Simulation summary

DFT-HSE06 run on NaMnF3 in Pnma finished: compression modulus = 64 GPa
r2SCAN, Reuss's bound at 300 K run on orthorhombic VInO4 finished: compression modulus = 80 GPa [experimental value: bulk modulus = 69 GPa (CrVO4-type)]